Calculated properties

- tungsten in Im-3m, no. 229, substitutional Pt (W site) at the mixed-character 1/2⟨111⟩ dislocation with 71° between line and Burgers vector, Burgers vector 1/2⟨111⟩, line along ⟨111⟩, glide plane (110), one defect per 8.2 Å of line: r2SCAN on PBEsol geometries (remark: this method missed its lab check) defect–dislocation binding energy, positive for attraction 1.30 eV
- reaction Ta((CH3)3CN)(N(CH3)2)2(NH)* → Ta((CH3)3CN)(N(CH3)2)(NH)* + N(CH3)2* on N-terminated ε-TaN(10-11): RPBE//rev-vdW-DF2 (remark: this method puts whole depositions too far uphill) reaction energy with each species adsorbed separately -1.44 eV
- amorphous Ga-Zn oxide (Ga:Zn = 1:5), O atom (neighbours Zn at 1.93 Å (which has 4 O), Zn at 1.94 Å (4 O), Zn at 1.96 Å (4 O), Zn at 2.06 Å (5 O); 3.55 Å from the defect) at an O vacancy (charge 0; the missing O was bonded to 4 Zn; nearest metals Zn at 1.5 Å, Zn at 1.6 Å, Zn at 2.3 Å, Zn at 2.4 Å and Zn at 3.6 Å), 1 eV broadening, energy scale calibrated to ZnO's measured peak: r2SCAN with a full core hole (remark: not checked against measurements; a learned potential made the glass) X-ray absorption cross-section σ at O K-edge peak 1 of 2 0.88 Mb, cross section at the 2nd of 2 maxima in the O K-edge NEXAFS 0.94 Mb
- amorphous indium gallium zinc oxide with an atomic ratio of In:Ga:Zn = 1:3:6, O atom (bonded to 2 Ga and 1 Zn; to 2 Ga and 2 Zn without the defect; 3.04 Å from the defect) at interstitial H (charge +1; as a hydroxyl; nearest metals Ga at 2.2 Å, Zn at 2.3 Å, Zn at 2.3 Å, Zn at 2.7 Å and Zn at 2.8 Å): r²SCAN (remark: such values missed their lab check; a learned potential made the glass; includes a lasting rearrangement of the glass) C_Q(¹⁷O) 4.28 MHz, EFG tensor asymmetry 0.68
- a Si vacancy with added 4 H near the interface of Si3N4 on Si(001), 1.2 Å into the Si from interface 1: HISS (remark: one site in one model; includes a wider rearrangement of the stack; the carrier is trapped on other atoms nearby; not checked against measurements) E_b(4 H), free-atom reference, positive if bound, E_F = E_VBM + E_g/2 of Si 11.94 eV, E_b(4 H), free-atom reference, positive if bound, E_F at E_C(Si) 11.19 eV
- C in Fd-3m, Y on C's site, charge +1, no free-carrier scattering, 1e20 defects/cm³: r2SCAN + T-matrix and Boltzmann transport (remark: this method missed its lab check on dopants that give free carriers; rough, as its electronic state depends on the k-points; rough, as a distortion around the defect is nearly unstable; its structure depends on the supercell's size) average inverse relaxation time for phonon-defect scattering at 4 THz 3.7 ns⁻¹, average inverse relaxation time for phonon-defect scattering at 6 THz 21 ns⁻¹, average inverse relaxation time for phonon-defect scattering at 8 THz 290 ns⁻¹, average inverse relaxation time for phonon-defect scattering at 12 THz 84 ns⁻¹, average inverse relaxation time for phonon-defect scattering at 16 THz 170 ns⁻¹, average inverse relaxation time for phonon-defect scattering at 24 THz 160 ns⁻¹
- added chlorine atom in amorphous Ru80P20, in one cell, at the most stable site, with nearby atoms Ru 2.34, Ru 2.37, Ru 2.40, Ru 2.54, Ru 2.62, Ru 2.98 Å away, without zero-point energy: RPBE on rescaled r2SCAN geometries (remark: not checked against measurements; a site's energy may be too low, if the glass itself settled; a most stable site has a host atom moved to another place, and a lower one may have been missed; a learned potential made the glass) lowest site solution energy per atom referenced to gaseous Cl2 1.80 eV
- dissociation of adsorbed IrCl(CO)3 into adsorbed Ir(CO)3 and Cl on C2H5-precovered Al/Ir-terminated IrAl(110) (3.9 C2H5/nm²), 1.02 nm² cell: RPBE//rev-vdW-DF2 (remark: the saddle has no imaginary mode on a rigid slab; any barrier to entering the layer is left out) transition-state energy referenced to the vapor-phase reactant -0.02 eV
- aqueous [V(C5H7O2)(H2O)4]²⁺, octahedral, triplet, ligand bound by 2 carbonyl O; ligand, in any protonation state: acetylacetonate: B3LYP-D4/C-PCM with no outer waters V–O bond length to the ligand's carbonyl group 1.926 Å, minimum V–O(H2O) bond distance 2.059 Å, d_max(V–OH2) 2.076 Å
- HfB2 in P6/mmm, Sc on Hf's site: RPBE on r2SCAN geometries (remark: not checked against measurements; may not be converged with the cell's size) defect formation energy of dissolved Sc, chemical potentials fixed by bulk Sc and bulk Hf -0.05 eV
- an extra Ar atom in amorphous Ta2N, in one cell, at the most stable site, with nearby atoms N 2.71, N 2.72, Ta 2.74, N 2.81, Ta 2.82, Ta 2.86, N 2.92, N 2.97, Ta 3.17, Ta 3.30, Ta 3.38, Ta 3.47 Å away, without zero-point energy: RPBE on rescaled r2SCAN geometries (remark: not checked against measurements; the glass itself settled at a site, which makes this unsure; a learned potential made the glass) solution energy at the most stable site per atom, relative to Ar gas 3.82 eV
- clean (10-10) surface of AlN, C atom (bonded to 3 H and Pt; C-Pt 2.07 Å) of adsorbed Pt(MeCp)Me3 (with a ligand detached from its metal), coverage 1.08 per nm²: r2SCAN+rVV10 (remark: partly dissociated, with a bond stretched by over 18%) min. C-H bond distance 1.09 Å, max. C-H bond distance 1.11 Å, z − z(top heavy atom of the adsorbate-free surface) 2.1 Å
- gas-phase reaction NbBr5 + H2O2 → Nb(OOH)Br4 + HBr: r2SCAN-D4//ωB97X-D3(BJ) (remark: the same calculation in ωB97M-V missed its lab check on transition metals' reaction enthalpies) ΔH_r(T = 298 K) -35.0 kJ mol⁻¹
- N2H4/Ir(211) with 1.6 EtCp nm⁻² preadsorbed, 1.82 nm² cell: optB88-vdW//rev-vdW-DF2 (remark: the same calculation in rev-vdW-DF2 missed its lab check on clean surfaces; the clean surface's cell may differ in width) coverage-induced change in adsorption energy from the clean surface (positive if weaker) 0.43 eV
- hexagonal lanthanum oxide in P-3m1, no. 164, Ge(La), charge 0, spin 1/2, about C3v symmetry, nucleus: O with 5 La at 2.39 to 2.84 Å, 3.39 Å from the atom with the most spin, mean of 3 alike: DD-PBE0 on HSE06 geometries (remark: this charge is never the stable one) isotropic ¹⁷O HFCC -4.85 MHz, anisotropic part b of the ¹⁷O hyperfine interaction (A∥ = a_iso + 2b) -1.15 MHz, nuclear quadrupole coupling constant of ¹⁷O 1.49 MHz, integrated spin magnetization in the atom's Voronoi volume 0.015 electrons
- MoN in Pnma, interstitial B, most stable site, B takes a site of N and pushes that atom out, B next to 1 N, host N displaced off the lattice sites, B taken from B2H6 with release of H2: r²SCAN (remark: not checked against measurements; the defect's cell may have distorted, which slightly raises its energy) dissolution energy neglecting zero-point vibrations 3.51 eV, ZPE-corrected solution energy 3.20 eV
- a-In-Hf-O (In:Hf = 5:1) containing an H_i defect, charge +1, as a hydroxyl whose O is bonded to In at 2.23 Å, In at 2.24 Å, In at 2.37 Å, with the next O 2.63 Å from H: r²SCAN (remark: a learned potential made the glass; this method's wavenumbers just missed their lab check) harmonic O–H stretch wavenumber 3737 1/cm, r(O–H) 0.966 Å, net charge on H by Bader partitioning 0.55 e
- H/GaAs(110) with 17.7 H atoms nm⁻² adsorbed on the originally clean surface, removal of one surface atom as AsH3(g), 1.35 nm² cell: rev-vdW-DF2//r2SCAN+rVV10 (remark: not checked against measurements; a rebuilt layer, which a real surface needn't reach; an upper bound) energy cost of removal at the easiest site found, with any ligands abstracted from the surface 0.18 eV
- monoclinic HfO2(001) between TiN(111) electrodes, Hf atom (bonded to 5 O at 2.05 to 2.22 Å; 2.1 Å from the defect's centre; 2.8 Å into the monoclinic HfO2(001) from the electrode's outer plane) at an O vacancy (4.5 Å into the monoclinic HfO2(001) from the electrode's outer plane) in a stack: r2SCAN ΔSCF (remark: atoms' shifts narrowly missed their lab check; one small model of the interface; a final state screened by an electron from the metal, up to 1 eV under the poorly screened one; the oxide's binding energies are probably too high) Fermi-referenced Hf 4f binding energy of the solid minus the vacuum-referenced value for HfF4 gas -9.06 eV
- amorphous indium gallium zinc oxide with an atomic ratio of In:Ga:Zn = 3:1:1, O atom (bonded to 2 In and 2 Zn; 3.07 Å from the defect) at interstitial H (charge -1; as a hydroxyl; nearest metals In at 2.3 Å, Zn at 2.3 Å, Zn at 2.6 Å, In at 2.7 Å and In at 2.8 Å): LAK on r2SCAN geometries (remark: such values missed their lab check; a learned potential made the glass; it may ionize in a larger cell; metals trap two of the electrons, and in HSE06 such forms are almost never as stable as charge +1) C_Q(¹⁷O) 3.98 MHz
- SiF4 adsorbed on the clean m-HfO2(001) surface, coverage 0.95 per nm², reacted: split into SiF3 (on Hf and O) and F (on Hf), 1 Si-F bond opened: rev-vdW-DF2//r2SCAN+rVV10 (remark: not checked against measurements; the surface is metastable, as it has a lower form; other products may be lower) reactive adsorption energy from the gas (negative if exothermic) -2.69 eV
- wurtzite AlN with Mg on 12.5% of the cation sites and Hf on 12.5% of the cation sites, with the dopants confined to every second basal plane, stress-free, Al36Mg6Hf6N48 cell, lowest unconstrained path found for polarization reversal in 48 formula units: HSE06 on r2SCAN+rVV10 geometries (remark: not checked against measurements) ferroelectric switching energy barrier 72.2 meV per formula unit
- tetragonal lead titanate in P4mm, no. 99, Ir(Ti): DD-RSH-CAM (remark: spin-orbit coupling matters here, and is left out; less sure for a partly filled d or f shell; a lower state may be missing; a charge may not be stable) ε(−2/−1) − E_v 3.06 eV, E_c − ε(−2/−1) 0.80 eV, ε(−3/−2) − E_v 3.18 eV, E_c − ε(−3/−2) 0.68 eV
- layered hexagonal (held flat) ZnO with Cd on 8.33% of the cation sites, clamped to the wurtzite phase's (0001) plane at +2% biaxial strain, one quasi-random Zn44Cd4O48 cell: r2SCAN+rVV10 (remark: not checked against measurements) energy difference from the wurtzite film, E − E_film(wurtzite) 146.6 meV per formula unit